Computed values

Compound & Theory & Remark & Result \\
\hline
Au(001) on BiOCl(001) (matlockite structure) & r2SCAN+rVV10 & - & spacing 2.95 Å \\
PbS (100) (Fm-3m)/SrZrO3 (100) (Pm-3m) interface, coincidence cell 3 & r2SCAN+rVV10 & - & work of separation 0.744 J/m²; shortest distance across 2.51 Å; interface dipole 0.491 eV \\
I41/amd Sn(101) on P-62m TaN(10-10), fit 2 & r2SCAN+rVV10 & - & work of separation 2.51 J/m²; shortest distance across 2.43 Å \\
Pt (110) (Fm-3m)/LaMg3 (110) (Fm-3m) interface, coincidence cell 3 & r2SCAN+rVV10 & - & work of separation 4.45 J/m²; shortest distance across 2.49 Å; contact potential 1.85 eV \\
NiSi2 (110) (Fm-3m)/CdGeAs2 (100) (I-42d) interface & r2SCAN+rVV10 & - & shortest distance across 2.31 Å; interface dipole 0.223 eV \\
BaB2Se6 (001) (Cmce)/Cu3TaTe4 (100) (P-43m) & r2SCAN+rVV10 with HSE06 band edges & - & valence offset (film less substrate) -1.33 eV; conduction offset (film less substrate) -0.368 eV \\
Co2Si (101) (Pnma)/PdAs2 (111) (Pa-3) interface & r2SCAN+rVV10 & - & work of separation 3.24 J/m²; shortest distance across 2.19 Å; contact potential 0.137 eV \\
HoAs (100) (Fm-3m)/BaB2O4 (11-20) (R3c) & r2SCAN+rVV10 with HSE06 band edges & this method failed a lab check: a barrier's change between two metals on one substrate; 4f levels left out & electron barrier 2.06 eV; hole barrier 4.66 eV \\